Computed values

- AlB₃N₄ [Pmm2]: GFN1-xTB (tight binding) (remark: doubtful: it relaxed to a cell whose proportions differ from the given one's by over 8%) computed band gap 0.6 eV
- Co₂PF [R3̄m]: LDA volume 10 Å³ per atom
- ScAgBr₄ [P2/m], ε_[001] = -2.4%, uniaxial: LDA (remark: doubtful) mean electron effective mass 1.46 electron masses
- ZrTiTa2Ir4Si4 [Pm]: PBE lattice constant a 6.422 Å, lattice constant b 3.869 Å, lattice constant c 7.336 Å, density 12.59 g/cm³, mean distance to the nearest neighbour 2.514 Å, β of the conventional cell 90.21 °
- GeSc2SeTe3 [R3m]: r2SCAN+rVV10 density of states within about 0.2 eV of the Fermi level 0.131 states/eV per atom
- KBiF₆ [P4₂/mcm], pressure: 4 GPa: PBEsol lattice constant a 5.267 Å, lattice constant c 8.971 Å, density 4.831 g/cm³, mean distance to the nearest neighbour 2.060 Å, shortest distance from F to its first shell of neighbours 1.999 Å, longest distance from F to its first shell of neighbours 2.025 Å
- SrCuOS [Pm], uniaxial [100] strain of -3%, laterally clamped: LDA density of states within about 0.2 eV of the Fermi level 0.350 states/eV per atom, uniaxial stress, positive in tension -3.080 GPa
- TaVO₅ [Pm]: PBE (remark: doubtful) mean electron effective mass 1.21 electron masses